Compound & Symmetry & System & Theory & Remark & Result \\
\hline
otherwise H-covered Ge(001)-2×1 & - & reaction Si2H6(g) → Si2H5* + H* (dissociative adsorption) at the two atoms of one dimer (bare Ge and bare Ge), 2.56 nm² cell & HSE06-D3(BJ)//r2SCAN+rVV10 & r2SCAN+rVV10 missed its lab check on barriers & activation barrier from the adsorbed state 0.56 eV; transition-state energy relative to the separated reactants -0.11 eV; barrier for the reverse reaction 1.84 eV; overall kinetic barrier (largest cumulative energy climb between any state and a later one) 0.56 eV \\
gas-phase reaction Ru(acac)2(CO)2 → Ru(acac)(CO)2 + acac & - & acac: acetylacetonate & a collision-limit estimate on PBE0-D3(BJ) with Lindemann falloff & not checked against measurements & log10 of the upper-bound rate coefficient in s⁻¹ (300 °C, 100 Pa N$_2$ buffer gas) -5.2 \\
amorphous multicomponent oxide with In, Ga and Zn cations in a mole ratio of 1:4:1 & - & Ga atom (bonded to 4 O; 3.92 Å from the defect) at an O vacancy holding one H (charge -1; as H on metal; the missing O was bonded to 1 In and 2 Ga; nearest metals Ga at 1.4 Å, In at 1.9 Å, Ga at 2.1 Å, In at 3.4 Å and Ga at 3.5 Å) & LAK on r2SCAN geometries & such values missed their lab check; a learned potential made the glass; metals trap two of the electrons, and in HSE06 such forms are almost never as stable as charge +1 & C_Q(⁷¹Ga) 13.7 MHz \\
dissociation step *CCCC → *CCC + *C on the (111) facet of NiSi terminated by both Ni and Si & - & - & harmonic transition-state theory on rev-vdW-DF2 & this method missed its lab check on barriers; the surface itself rearranges; the saddle has no imaginary mode on a rigid slab; the barrier may be too low, as DFT didn't follow the whole path; the barrier may be far too high, as the path may not begin at the reactant's lowest pose & log10 of the site-normalized backward rate constant in s⁻¹ at unit coverages, 300 °C -1.7 \\
Pd3Tl2S2 & R-3m & r2SCAN structure & GGA-PBEsol & - & v$_F$ (Fermi-surface average) 4.09 ×10⁵ m/s \\
Al substituting for Ni at the coincidence interface of NiAl(110) with Ru(0001) & - & one antisite atom per 0.93 nm², matched at 8:15 surface cells, rotated by 30°, Ru strained by -0.2% and -2.2% & r²SCAN & not checked against measurements; an idealized interface, with no sites tried inside the Ru & impurity segregation energy at the most favourable site with respect to a substitutional lattice site in bulk NiAl (negative = exothermic) -1.45 eV \\
hydroxylated monoclinic ZrO2(-111), with 4.5 bridging OH per nm² & - & reaction O-H* + HfCl4 → O-HfCl3* + HCl at a full inhibitor layer of (dimethylamino)trimethylsilane (bound by SiMe3(NMe2) + H* → SiC3H9* + C2H7N; 3.0 per nm²), less one molecule per cell,, 1.33 nm² cell & r2SCAN+rVV10 & - & r‡(H–Cl) for the reacting atoms 1.40 angstrom; r‡(Hf–O) for the reacting atoms 2.12 angstrom; r‡(O–H) for the reacting atoms 1.47 angstrom; r‡(Hf–Cl) for the reacting atoms 3.22 angstrom \\
Sn$_3$Au$_3$K & Pmmn & relaxed using the r2SCAN functional, a the shortest axis and c the longest & r²SCAN & - & Sharvin conductance per unit area through the (111) plane 0.379 ×10¹⁵ S/m² \\
I-transfer step from adsorbed CH$_2$CH$_2$I to the Rh(111) surface, CH$_2$CH$_2$I* → C$_2$H$_4$* + I* & - & - & harmonic transition-state theory on r2SCAN+rVV10//rev-vdW-DF2 & the same calculation in rev-vdW-DF2 missed its lab check on barriers; no saddle, as the path falls straight to the products; the slab's lower magnetic state isn't used; a reactant or product has no intact minimum & log10 of the site-normalized backward rate constant in s⁻¹ at unit coverages, 300 °C -2.0 \\
interstitially incorporated Rh in amorphous Si$_3$N$_4$ & - & in the -1 charge state, mean over the most stable site of each cell & r²SCAN & this method missed its lab check; a learned potential made the glass; the guest binds to a flaw of the glass in some cells & nearest-neighbor distance of Rh 2.11 angstrom \\
second transition state in the aqueous cleavage of the Ga-P bond of Ga(OH)2(H2O)-PH2 (a cluster model of GaP) by acetic acid & - & 3 further explicit waters, etchant at 1 mol/L, a path on which the metal first binds the new group; at this point: H transfer & ωB97M-V/SMD//B3LYP-D4 & - & bond order (Wiberg) of the Ga–P linkage to the departing fragment 0.78; partial charge on the central Ga from IAO population analysis 1.15 e; IAO partial charge of the leaving phosphorus atom 0.04 e \\
single Au adatom on Au(111) under 3% biaxial compressive strain & - & - & r2SCAN+rVV10 & this method missed its lab check on metal adatoms & adatom binding energy relative to the free atom (negative = bound) -2.855 eV \\
amorphous Si3N4 with 4.3 NH2 and 4.3 NH per nm² & - & MoCl5 adsorbed on a full inhibitor layer of hexafluoroacetylacetone (enol) (bound by Hhfac + NH2* → C5HO2F6* + NH3; 1.7 per nm²), less one molecule per cell,, 1.16 nm² cell, gas at 10 Pa & transition-state theory on optB88-vdW//r2SCAN+rVV10 & not checked against measurements; one patch of a glass that a learned potential made; the slab has a lower form; with estimated vibrations & log10 of the equilibrium fractional coverage by the intact molecule at 400 °C, ignoring reactions -4.0 \\
Ge dangling bond (backed by two Ge and one O) with added OH near the interface of SiO2 on Ge(001) & - & in the germanium, 0.6 Å away from interface 1 & HISS & one site in one model; the site was built around H, so may be tight; a lower structure may be missing; not checked against measurements & passivation reaction energy (negative if exothermic) exchanging atoms with O2 molecules and H2 molecules (Fermi level at mid-gap of Ge) -3.63 eV; passivation reaction energy ΔE$_r$ (products minus reactants, H$_2$O source, 1/2 H$_2$ by-product, E$_F$ at mid-gap of Ge) -0.87 eV \\
the reaction cyclo[C(O)CH2CHCHCHCH2CH2CH]* + O* → cyclo[C(O)CH2CHCHCHCHCH2CH]* + OH* on Cu(111) & - & - & RPBE//rev-vdW-DF2 & not checked against measurements & reaction energy E$_{rxn}$, non-interacting separate adsorbates -0.22 eV \\
AlMo$_3$ & Pm-3n & free-standing (111) slab, 0.75 nm thick,, atomic layers: 11, termination: Al on both faces & r²SCAN & - & DOS at E$_F$ 0.616 states/(eV atom) \\